{"compound": "LiBa2O2Br", "space_group": "No. 166", "method": "r²SCAN", "formation energy per atom [eV per atom]": -2.51}
{"compound": "RbKBaSnI6", "space_group": "R3", "method": "SG4", "remark": "doubtful: it includes the strain energy of another functional's geometry", "formation energy per atom [eV per atom]": -1.35}
{"compound": "Pt6YB2", "space_group": "No. 191", "method": "vdW-DF-cx", "remark": "doubtful: it includes the strain energy of another functional's geometry", "formation energy per atom [eV per atom]": -0.63}
{"compound": "Al3Ir3TiHf2Mg3", "space_group": "No. 44", "method": "WC", "remark": "doubtful: it includes the strain energy of another functional's geometry", "formation energy per atom [eV per atom]": -0.63}
{"compound": "NbFeP", "space_group": "F-43m", "method": "LDA", "formation energy per atom [eV per atom]": -0.89}
{"compound": "ordered Ba0.25Sr0.75C2", "space_group": "No. 5", "method": "r2SCAN+D3(BJ)-ATM", "remark": "doubtful: it includes the strain energy of another functional's geometry", "formation energy per atom [eV per atom]": -0.19}
{"compound": "KBiF4", "space_group": "P4/mmm", "method": "SevenNet-l3i5 (machine-learned potential)", "formation energy per atom [eV per atom]": -2.66}
{"compound": "Bi2S2Te", "space_group": "No. 12", "method": "r2SCAN+D3(BJ)", "formation energy per atom [eV per atom]": -0.35}
{"compound": "GaSrAs", "space_group": "No. 156", "method": "r²SCAN", "formation energy per atom [eV per atom]": -0.85}
{"compound": "GaPtV6", "space_group": "No. 200", "method": "HSE06", "formation energy per atom [eV per atom]": -0.40}
{"compound": "Ga3InN2As2", "space_group": "No. 156", "method": "PET-OMat-S (machine-learned potential)", "formation energy per atom [eV per atom]": 0.01}
{"compound": "GeSnS3Se", "space_group": "No. 6", "method": "MS0", "remark": "doubtful: it includes the strain energy of another functional's geometry", "formation energy per atom [eV per atom]": -0.25}